Simulation summary

At the LAK level, interstitial N in a stack of amorphous HfO2 between TiN(001) electrodes (2.2 Å from the electrode's outer plane at interface 1, 8.6×10¹³ per cm²) (remark: one site in one model; the defect moves or rebonds away from this site; includes a wider rearrangement of the stack; not checked against measurements) shows a defect formation energy, EF set by the metal electrode, μ from the total energy of the N₂ molecule of -1.55 eV.

According to LAK, an O vacancy in a stack of orthorhombic Hf0.5Zr0.5O2 between W(001) electrodes (distance to the outermost electrode plane 1.9 Å, interface 2, neighbours: 1 W, 2 Zr, sheet density 7.5×10¹³ cm⁻²) (remark: one site in one model; not checked against measurements) has a defect formation energy, EF set by the metal electrode, μ from the total energy of the O₂ molecule of 5.31 eV, a scavenging energy for moving this site's O to an interstitial site inside the electrode (negative = favourable) of 5.31 eV and a ΔE_seg of O from this site to the nearer interface (negative = favourable) of 0.40 eV.

At the LAK level, Si on Hf's site in a stack of monoclinic HfO₂(001) between Ti₃AlC(001) electrodes (2.9 Å from the electrode's outer plane at interface 1, at a site bonded to 6 O, 7.5×10¹³ per cm²) (remark: one site in one model; far spins add noise; not checked against measurements) shows a formation energy with the Fermi level aligned to that of the electrode, using Si and hcp Hf as reference states of 2.86 eV.

According to HSE06, substitutional Cl on the N site in the TiN(111)/orthorhombic Hf₀.₅Zr₀.₅O₂/TiN(111) stack with 5.6 extra O atoms per nm² (depth in electrode 0.9 Å (from interface 1), coordination 6 Ti, sheet density 6.3×10¹³ cm⁻²) (remark: one site in one model; run without spin; not checked against measurements) has an E_f(EF,electrode) relative to molecular Cl₂ and molecular N₂ of 4.43 eV.